{"formula": "ScGaO₃", "sg": "P6₃cm", "case": "(112̄0)-oriented surface, Ga₃O₅-terminated, with O beneath", "xc": "r²SCAN", "surface energy [J/m²]": 1.14}
{"formula": "NaSmSe₂", "sg": "R3̄m", "case": "antisite sodium on the samarium sublattice", "xc": "DD-RSH-CAM", "remark": "further charges may be stable; 4f levels left out", "transition level above valence band (0/-2) [eV]": 0.84, "transition level below conduction band (0/-2) [eV]": 2.17}
{"formula": "BiAlSe", "sg": "P2₁/m", "xc": "r2SCAN+rVV10", "exfoliation energy [meV/Å²]": 15.1, "exfoliation energy [meV/atom]": 75, "exfoliation energy from a better stacking [meV/Å²]": 17.0}
{"formula": "GaAl₃N₄", "sg": "Cm", "case": "antisite nitrogen on the gallium sublattice, defect formation energy minimized over growth conditions", "xc": "r2SCAN with HSE06 band edges", "formation energy with Fermi level at valence band top (charge +2) [eV]": 5.65, "formation energy with Fermi level at valence band top (charge +1) [eV]": 6.69, "formation energy with Fermi level at valence band top (charge 0) [eV]": 8.98, "formation energy with Fermi level at valence band top (charge -1) [eV]": 11.56, "formation energy with Fermi level at valence band top (charge -2) [eV]": 15.15, "formation energy with Fermi level at valence band top (charge -3) [eV]": 19.15}
{"formula": "cubic Sc₂O₃", "case": "complex formed by fluorine on the oxygen site and a scandium vacancy", "xc": "r²SCAN", "lowest energy found relative to the nearest pair (charge -2, 3.87 Å apart) [eV]": 0.71, "lowest energy found relative to the nearest pair (charge -2, 4.0 Å apart) [eV]": 0.57, "lowest energy found relative to the nearest pair (charge -2, 4.41 Å apart) [eV]": 0.58}
{"formula": "TiMoN2", "sg": "Pmmn", "case": "(001) surface, ending in Mo over 2 N", "xc": "r²SCAN", "tensile surface stress averaged over directions [N/m]": 3.5}
{"formula": "BaY2O4", "sg": "Pnma", "case": "(100) surface, ending in half a plane of Ba over O", "xc": "r²SCAN", "surface energy [J/m²]": 0.99}
{"formula": "Ca₃Ga₂Si₃O₁₂ garnet", "case": "(110)-oriented surface, terminated by a half-occupied layer of O, with Ga₂O₂ beneath, from the bulk band edges", "xc": "HSE06", "ionization energy [eV]": 8.84}
{"formula": "CaBiS₂F", "sg": "P4/nmm", "case": "(112)-oriented surface, CaS-terminated, with Bi beneath, from the bulk band edges", "xc": "r2SCAN+rVV10", "electron affinity [eV]": 3.83}
{"formula": "CdIn4Sb4Se", "sg": "R3m", "case": "(10-11) surface, ending in Sb over In, Sb and In", "xc": "r2SCAN+rVV10", "work function [eV]": 4.03}
{"formula": "CsHoCdTe₃", "sg": "Cmcm", "case": "antisite cadmium on the holmium sublattice, defect formation energy minimized over growth conditions", "xc": "r2SCAN+rVV10 with HSE06 band edges", "remark": "further charges may be stable", "formation energy with Fermi level in mid gap [eV]": 0.14}
{"formula": "chalcopyrite ZnSnN₂", "case": "neutral tin vacancy, in the tin-rich limit", "xc": "r²SCAN", "change of net moment [μB]": 0.0}
{"formula": "hexagonal GeSb₂Te₄", "case": "antimony vacancy", "xc": "r2SCAN+rVV10 with HSE06 band edges", "transition level above valence band (0/-1) [eV]": 0.00, "transition level below conduction band (0/-1) [eV]": 0.52, "transition level above valence band (-1/-2) [eV]": 0.00, "transition level below conduction band (-1/-2) [eV]": 0.52, "transition level above valence band (-2/-3) [eV]": 0.01, "transition level below conduction band (-2/-3) [eV]": 0.52}
{"formula": "PtPb₃Bi", "sg": "P4₂/mnm", "case": "(100)-oriented surface, Pb-terminated, with Bi and Pb beneath", "xc": "r2SCAN+rVV10", "outer atoms move out from slab middle (Pb) [Å]": -0.21}
{"formula": "3C-SiC", "case": "nickel diffusing interstitially, q = 0", "xc": "CCSD(T) embedded in RPA+", "remark": "The region's orbitals weren't clearly set apart from the rest in both structures, so the two regions may not be alike; It changes RPA+ by unusually much, and no larger region or basis confirmed that; this method missed its lab check", "migration barrier (in all three dimensions) [eV]": 2.84}
{"formula": "AgInP₂O₇", "sg": "P2₁/c", "case": "(001)-oriented surface, terminated by a half-occupied layer of In, with Ag, O, 2 O, 2 O, O, O, P, P, P, P, O, O, 2 O, 2 O, O, Ag, 2 In and Ag beneath, from the bulk band edges", "xc": "HSE06", "ionization energy [eV]": 8.74}